Computed values

the reaction Zn(hfac)* → Zn* + hfac* on Ir(111) (hfac: hexafluoroacetylacetonate) was studied in r²SCAN+rVV10//rev-vdW-DF2 (remark: this method puts whole depositions too far uphill), where its reaction energy (each species adsorbed separately) equals 0.38 eV.
Rh(C2H4)2(a) → Rh(C2H4)(a) + C2H4(a) on the rhodium (211) surface was studied in r²SCAN+rVV10//rev-vdW-DF2 (remark: this method puts whole depositions too far uphill; a pose with a barely broken bond is lower; the slab's lower magnetic state isn't used), where its reaction energy (each species adsorbed separately) equals -0.41 eV.
Within r²SCAN+rVV10, the etch step (*Ge)SiCl3 + *Ge-Cl → *Ge-*Ge + SiCl4(g) (SiCl4 leaving, with a neighbour's Cl; once the site has reacted with 2 Cl2; Ge in place of three of the site's Si neighbours) on dimer-reconstructed Si(100)-(2×1) surface with each dimer atom capped by one Cl (1.18 nm² supercell) (remark: not checked against measurements; includes the strain of a crowded layer; other bonds change too) is found to have a reaction energy (to the adsorbed products, before desorption) of -1.22 eV.
Within RPBE//rev-vdW-DF2, transfer of PF from adsorbed Mo(PF) to the Mo(110) surface, leaving a Mo adatom (remark: this method puts whole depositions too far uphill) is found to have a reaction energy (each species adsorbed separately) of -0.03 eV.
The etch step *Hf + *OH + HF(g) + HF(g) → *Hf-F + HF(g) + H2O(g) (HF turning OH into H2O, with a second HF as the proton's relay) on monoclinic HfO2(-111) hydroxylated with 2.3 terminal OH, 2.3 bridging OH and 2.3 H2O per nm² (1.31 nm² supercell) was studied in r²SCAN+rVV10 (remark: not checked against measurements), where its reaction energy (from the separated reactants to the separated products) equals -0.26 eV and its reaction energy (from the separated reactants to the separated products, at the best site found) equals -0.50 eV.
The reaction aniline → aniline* (which only swaps a proton with the surface) on amorphous TiO2 with 4.1 OH per nm² (1.46 nm² cell) was studied in optB88-vdW//r²SCAN+rVV10 (remark: not checked against measurements; one patch of a glass that a learned potential made; other bonds change too; the step only swaps a proton, and leaves the molecule whole), where its reaction energy (from the separated reactants to the adsorbed products) equals -1.20 eV.
Within HSE06-D3(BJ)//r²SCAN+rVV10, the reaction O-H* + Ru(EtCp)2 → O-Ru(EtCp)* + EtCpH (Ru(EtCp)2 = bis(ethylcyclopentadienyl)ruthenium) at a full inhibitor layer of aniline (bound by aniline + OH* → C6H6N* + H2O; 2.3 per nm²), less one molecule per cell, on hydroxylated monoclinic ZrO2(-111), with 4.5 bridging OH per nm² (1.33 nm² cell) (remark: not checked against measurements) is found to have a reaction energy (from the separated reactants to the adsorbed products) of 0.62 eV.
The reaction [CH2O]* + HfCp2Me2 → Me* + [CH2O]Hf(C5H5)2Me* (HfCp2Me2 = bis(cyclopentadienyl)dimethylhafnium) at a full inhibitor layer of trimethoxy(propyl)silane (bound by Si(nPr)(OMe)3 → SiC5H13O2* + CH2O* + ½ H2; 2.0 per nm²) on bare W(110) slab (surface cell area 1.48 nm²) was studied in r²SCAN+rVV10 (remark: not checked against measurements), where its reaction energy (from the separated reactants to the adsorbed products) equals 0.31 eV.
Within optB88-vdW//rev-vdW-DF2, the decomposition of chemisorbed or physisorbed CH4 to surface-bound CH3 and H on Al/Rh-terminated RhAl(110) (remark: not checked against measurements) is found to have a reaction energy (each species adsorbed separately) of 0.31 eV.
The reaction Ru(EtCp)(NC4H4) → Ru(EtCp)* + NC4H4* (Ru(EtCp)(NC4H4) = (ethylcyclopentadienyl)(pyrrolyl)ruthenium) at a full inhibitor layer of (dimethylamino)trimethylsilane (bound by SiMe3(NMe2) → SiC5H14N* + ½ H2; 1.9 per nm²), less one molecule per cell, on bare Ru(0001) slab (surface cell area 1.57 nm²) was studied in rev-vdW-DF2//r²SCAN+rVV10 (remark: not checked against measurements), where its reaction energy (from the separated reactants to the adsorbed products) equals -1.96 eV.
Within rev-vdW-DF2//r²SCAN+rVV10, the reaction Hf(NMe2)4 → C8H23HfN4* + H* (by C-H scission; Hf(NMe2)4 = tetrakis(dimethylamido)hafnium) at a full inhibitor layer of iodoethane (bound by EtI → C2H5* + I*; 2.7 per nm²), less one molecule per cell, on bare Cu(111) (1.48 nm² cell) (remark: not checked against measurements) is found to have a reaction energy (from the separated reactants to the adsorbed products) of -0.27 eV.
Within r²SCAN+rVV10, the reaction [C5H7O2]* + MoCl5 → Cl* + [C5H7O2]MoCl4* at a full inhibitor layer of acetylacetone (enol) (bound by Hacac + OH* → C5H7O2* + H2O; 2.8 per nm²), less one molecule per cell, on Cu2O(100) with 5.6 bridging OH per 100 Å² (model for the native oxide on copper) (surface cell area 1.43 nm²) (remark: not checked against measurements; its electronic state is in doubt; other bonds change too) is found to have a reaction energy (from the separated reactants to the adsorbed products) of -1.35 eV.
dissociation of adsorbed CH2OH into CHOH* and H* on Si-terminated Mo3Si(110) was studied in rev-vdW-DF2 (remark: not checked against measurements), where its reaction energy (each species adsorbed separately) equals 0.51 eV.
Within rev-vdW-DF2 on r²SCAN+rVV10 geometries, the reaction Si-CH3 + H2 → Si-H + CH4 of one molecule with one Si-CH3 bond in OSG (SiCOH) with one methyl group per three Si atoms (modeled as Si30C10O55H30) (single site chosen for a low-energy transition state: bond length 1.84 Å, Si under attack with 3 O and 1 C neighbors, departing C with 3 H and 1 Si neighbors and angles to the bond of 109°, 110° and 115°) (remark: the same calculation in r2SCAN+rVV10 missed its lab check on reaction energies; the glass is a bond-switching model) is found to have a reaction energy (from the free gas and the empty glass, with the by-product removed to the gas, negative if favourable) of -0.10 eV.
The reaction Si-O + HCl → Si-Cl + H-O of one molecule with one Si-O bond in CH2-bridged OSG (SiCOH) with CH2 at 25% of the bridging sites (modeled as Si32C16O48H32) (at a typical Si–O–Si linkage of 144°, breaking bond 1.62 Å, target Si bonded to 4 O, leaving O to 2 Si) was studied in r²SCAN on r²SCAN+rVV10 geometries (remark: the same calculation in r2SCAN+rVV10 missed its lab check on reaction energies; the glass is a bond-switching model; the attacked bond doesn't fully break), where its reaction energy (from the free gas and the empty glass, negative if favourable) equals 1.05 eV.
The reaction OH* + Hthd → thd* + H2O (Hthd = 2,2,6,6-tetramethyl-3,5-heptanedione (enol)) on amorphous SiO2 with 4.1 OH per nm² (1.45 nm² cell) was studied in ωB97M-V//r²SCAN+rVV10 (remark: not checked against measurements; one patch of a glass that a learned potential made; the slab has a lower form), where its reaction energy (from the separated reactants to the adsorbed products) equals -0.76 eV, its reaction energy (from the separated reactants to the separated products) equals -0.36 eV and its desorption energy of the gaseous product equals 0.40 eV.